Task: estimate the r2SCAN result for Li2InI3 in P-4m2 (at 4 GPa).
Answer: softest optical mode frequency at q = 0 (negative if unstable) 22.06 1/cm, one-third of the trace of the high-frequency dielectric tensor 4.773, direction-averaged n(0) 2.185 and birefringence (n$_e$ − n$_o$) -0.134

Task: estimate the PBEsol result for Zn$_3$Ga$_2$Se$_6$ in R3 (under uniaxial strain of +2% in the [0001] direction) (remark: without LO-TO splitting).
Answer: highest optical phonon frequency at Γ 247 1/cm